Calculated properties

Crystal; Symmetry; Case; Functional; Remark; Result
Ca5P3H; P6_3/mcm, No. 193; neutral phosphorus vacancy, 36-atom cell; r2SCAN; -; "mean outward relaxation of the nearest neighbours around the defect 0.039 Å; largest displacement of a host atom 0.138 Å"
(100)-oriented Cu8Se surface; I4/mmm, No. 139; 11.7 Å film; LDA; doubtful: the cells may differ in a second way, such as a distortion that only some of them made, so their differences needn't come from the stated change; vacuum work function 5.03 eV